Calculated properties

ScZn<sub>2</sub> (P-62m), neutral missing Zn atom (v<sub>Zn</sub>) (next to 6 Sc and 3 Zn), supercell size: 27 atoms, chemical potential limit: Sc-rich by HSE06 (remark: doubtful: it includes the strain energy of another functional's geometry) => formation energy 0.9 eV
Y<sub>12</sub>Ni<sub>6</sub>Sn (Im-3), neutral Sn-on-Ni antisite (Sn<sub>Ni</sub>), 38-atom cell, chemical potentials of the pure elements by PET-OMat-S (machine-learned potential) => formation energy 0.2 eV